DFT results

MgAgInSn (P3m1) | r2SCAN | phonon-limited basal-plane resistivity at 300 K 20.27 μΩ-cm | phonon-limited resistivity along the c axis at 300 K 23.25 μΩ-cm | EPC constant λ 0.567 | conduction-electron mean free path at 300 K 8.805 nm
GaAl2P3 (P3m1), under 1 GPa | HSE06 | theoretical min. direct gap 3.107 eV
AgCu3 (Pmmm) | PBEsol+SOC | density of electronic states g(E) within roughly 0.2 eV on either side of the Fermi level 0.308 states/eV per atom
GaAlNP (Pmn2_1) | MACE-MPA-0 (machine-learned potential) | ΔEf -0.49 eV atom⁻¹